Formula	Space group	Theory	Result
intermetallic PdPt2In3	No. 65	r2SCAN+rVV10	formation energy -0.58 eV atom⁻¹
Rb3V5O14 (rubidium vanadium oxide)	No. 157	r²SCAN	ρ_calc 3.37 g/cc; E_coh 5.49 eV atom⁻¹
YBiTe (yttrium bismuth telluride)	No. 129	r2SCAN+rVV10	volume per atom 29.5 Å³/atom
Zr3NiIr2Bi3	Imm2	r²SCAN	magnetic moment 0.00 μ_B/atom